r²SCAN gives CsFO<sub>7</sub>P<sub>2</sub>Si in P2<sub>1</sub> (calculated at 300 K) a lattice thermal conductivity (a) of 3.7 W/(m K), a lattice thermal conductivity (b) of 1.6 W/(m K) and a lattice thermal conductivity (c) of 0.70 W/(m K).